Computed values

spinel cadmium dichromium tetraoxide was studied in PBE+D3, where its NAC-corrected ω_max at Γ equals 659 cm-1.

Measurements on ZnO (P63mc) find a zone-centre LO phonon of 583 cm⁻¹ (wurtzite, E1, bulk, Raman). Within HSEsol, B4 zinc monoxide is found to have a NAC-corrected ω_max at Γ of 599 cm-1.